First-principles data

Task: estimate the HSE result for CuBiO2 [R-3m, no. 166].
Answer: calculated band gap 1.7 eV

Q: What does r2SCAN+rVV10 give for the (101) C12H8N4S2 surface [P21/c, no. 14]?
A: The surface energy is 0.1 J/m2.

Task: estimate the r2SCAN+U result for Ni3AgNaO8 [R-3m, no. 166].
Answer: density 4.34 g/cm³ and energy above competing phases 165 meV/atom

Q: What does r2SCAN+rVV10 give for Al2ZnTe4 [P2, no. 3]?
A: The magnetic moment is 0.0 μB/atom.